According to rev-vdW-DF2, the CH3I* → CH3* + I* step on ruthenium/silicon-terminated CsCl-type RuSi(110) has a C-I bond length in the transition state (breaking bond) of 2.73 Å, a modulus of the imaginary harmonic frequency of the transition structure on a rigid slab of 399 1/cm, a q_Bader(ads) at the TS of -0.12 e and a zero-point energy correction to the forward activation energy of -0.07 eV.
At the rev-vdW-DF2 level, the surface reaction CH3CH2I_ads → C2H5_ads + I_ads on single-crystal Ir(111) (remark: further bonds break past the saddle) shows a C-I bond length in the transition state (breaking bond) of 2.57 Å, a modulus of the imaginary harmonic frequency of the transition structure on a rigid slab of 83 1/cm, a q_Bader(ads) at the TS of 0.25 e and a zero-point energy correction to the forward activation energy of -0.10 eV.
According to rev-vdW-DF2, the surface reaction CH3I* → CH3* + I* on the Ni-terminated δ-Ni2Si(100) surface (axes b < a < c) has a C-I bond length in the transition state (breaking bond) of 2.62 Å, a modulus of the imaginary harmonic frequency of the transition structure on a rigid slab of 364 1/cm, a q_Bader(ads) at the TS of -0.11 e and a zero-point energy correction to the forward activation energy of -0.06 eV.
According to rev-vdW-DF2, CH3I(ads) → CH3(ads) + I(ads) on ε-TaN(10-11) (N termination) has a C-I bond length in the transition state (breaking bond) of 2.48 Å, a modulus of the imaginary harmonic frequency of the transition structure on a rigid slab of 120 1/cm, a q_Bader(ads) at the TS of -0.31 e and a zero-point energy correction to the forward activation energy of -0.04 eV.
According to rev-vdW-DF2, the surface reaction CH3I_ads → CH3_ads + I_ads on single-crystal Mo(111) has a C-I bond length in the transition state (breaking bond) of 2.38 Å, a modulus of the imaginary harmonic frequency of the transition structure on a rigid slab of 104 1/cm, a q_Bader(ads) at the TS of -0.25 e and a zero-point energy correction to the forward activation energy of -0.04 eV.
According to rev-vdW-DF2, the CH3I* → CH3* + I* step on the Si-terminated IrSi(011) slab (axes b < a < c) has a C-I bond length in the transition state (breaking bond) of 2.62 Å, a modulus of the imaginary harmonic frequency of the transition structure on a rigid slab of 357 1/cm, a q_Bader(ads) at the TS of -0.10 e and a zero-point energy correction to the forward activation energy of -0.04 eV.
At the rev-vdW-DF2 level, the surface dissociation step CH3I* + * → CH3* + I* on Ni/Si-terminated NiSi(111) shows a C-I bond length in the transition state (breaking bond) of 2.66 Å, a modulus of the imaginary harmonic frequency of the transition structure on a rigid slab of 363 1/cm, a q_Bader(ads) at the TS of -0.18 e and a zero-point energy correction to the forward activation energy of -0.05 eV.